According to WC, the (001) Ni7PdFe4 surface (P-1) (slab thickness = 18.4 Å) has a density of states within about 0.2 eV of the Fermi level of 0.992 states/eV per atom, a spin polarisation near the Fermi level of -68.38 % and a largest spin moment on one atom of 3.015 μB.
At the PBEsol level, the (110) RhMnTiGe surface (F-43m) (slab thickness = 10.5 Å) shows a largest spin moment on one atom of 2.778 μB.